DFT results

crystal  space group  system  method  remark  result  measured
Mn2V6Zr  C2/m  -  PET-OMat-S (machine-learned potential)  -  GH 48.26 GPa; polycrystalline Young's modulus (Hill) 132.6 GPa; Hill-averaged Poisson ratio 0.373; polycrystalline longitudinal sound velocity 5.917 km s⁻¹; vt (polycrystal) 2.660 km s⁻¹; Debye temperature from elastic constants 373.2 K  -
magnesium telluride  R-3m  -  rev-vdW-DF2  -  K0 19 GPa  -
RbScTe2  R-3m  -  AM05  -  hole effective mass (harmonic mean over directions) 0.277 m_e; GH 18.21 GPa; polycrystalline Young's modulus (Hill) 45.48 GPa; C11 55.36 GPa; C12 15.67 GPa  -
B2Ti2W  P4/mbm  -  HSE06  -  DOS near EF (about ±0.2 eV) 0.329 states/eV per atom; GH 190.1 GPa; polycrystalline Young's modulus (Hill) 455.5 GPa; C11 529.6 GPa; C12 131.3 GPa; C13 126.0 GPa  -
carbon dioxide-III  Cmce  -  RS-DDH  -  theoretical VBM–CBM gap 11.61 eV  -
CuInS2  R-3m  -  r²SCAN  -  theoretical lowest direct band-gap energy E_dir 1.570 eV  CuInS2 (chalcopyrite, I-42d): band gap = 1.5 eV (298 K)
Ga5Al3Se5S3  P3m1  at 6 GPa  HSE12  -  theoretical VBM–CBM gap 1.42 eV  -
zinc metasilicate  R32  biaxially strained by -1.5% in the (0001) plane, cell otherwise fixed  r²SCAN  -  effective mass of electrons 0.35 m_e  -
Mg2Sc6O  Fm-3m  at 3 GPa  r²SCAN  -  average volume per atom 20.0 A^3/atom  -
Co3MoSi5  I-4m2  -  HSE06  -  DOS near EF (about ±0.2 eV) 0.194 states/eV per atom  -
Pt5Ga3  Pbam  -3% uniaxial strain along [001]  r²SCAN  -  DOS near EF (about ±0.4 eV) 0.264 states/eV per atom; strain energy 5.363 meV atom⁻¹; uniaxial stress (tension positive) -3.555 GPa  -
Se4TaZr  P-3m1  -  LDA  -  DOS near EF (about ±0.2 eV) 0.454 states/eV per atom  -
Cu3InS4Sr  Ama2  -  PBEsol  -  formation enthalpy -0.76 eV/atom  -
C4Hf2ScTa  P2/m  -  r²SCAN  -  lattice parameter along the a axis 5.600 Å; lattice constant b 3.244 Å; c lattice constant 5.624 Å; ρ_calc 10.86 g/cm^3; mean nearest-neighbor separation 2.271 Å; ∠(a, c) of the conventional cell 109.2 °  -
Al2TiW2  P4/mbm  -  MS-B86bl  -  formation enthalpy -0.01 eV/atom  -
LaAuSi  P63mc  -  PBEsol  -  DOS near EF (about ±0.2 eV) 0.519 states/eV per atom; GH 42.98 GPa; polycrystalline Young's modulus (Hill) 112.0 GPa; C11 183.5 GPa; C12 75.83 GPa; C13 71.15 GPa  -
C13H6Te12  P-1  -  rVV10  -  formation enthalpy 0.53 eV/atom  -
Au2CaGeS2Se2  C2  -  r2SCAN+D3(BJ)  -  average volume per atom 24.5 A^3/atom  -
Zr3AlP  Cmcm  -  PBEsol  without LO-TO splitting  highest phonon wavenumber at q = 0 (without LO–TO splitting) 458 cm^-1  -
B-tantala  -  biaxial ε∥ = +1%, (100) plane  r²SCAN  -  strain energy 1.873 meV atom⁻¹; mean in-plane normal stress in the tension-positive convention 2.824 GPa  -
Zr5BSn3  P63/mcm  -1% uniaxial strain along [1-100]  r²SCAN  -  theoretical VBM–CBM gap 0.00 eV  -
BeCd5S4Te2  P3m1  -  r²SCAN  doubtful: the gap is so narrow that the bands may be inverted  hole effective mass (harmonic mean over directions) 0.292 m_e  -
Ag7O12Pr  Im-3  -  SevenNet-l3i5 (machine-learned potential)  -  frequency of the lowest Γ-point optical mode (negative values denote imaginary frequencies) -112.6 cm^-1  -
BBrO3Sn2  P321  -  HSE06  -  average volume per atom 19.7 A^3/atom  -